formula & symmetry & system & method & remark & result \\
\hline
Ga2Sn2Bi & I4/mmm & (101) surface, 11.2 Å film & WC & doubtful: it includes the strain energy of another functional's geometry & surface energy γ 0.52 J/m^2 \\
MgTl2SiSe4 & I-42m & - & TASK & - & hole effective mass mh* harmonically averaged over directions 0.742 m₀ \\
Cd3ZnS4 & R3m, #160 & (11-20)-oriented surface, slab thickness = 4.0 Å & PET-OMat-S (machine-learned potential) & - & surface energy γ 0.27 J/m^2 \\
K2BiSbS2Se2 & Cm & - & PBEsol & - & cell volume per atom 27.6 Å³ per atom \\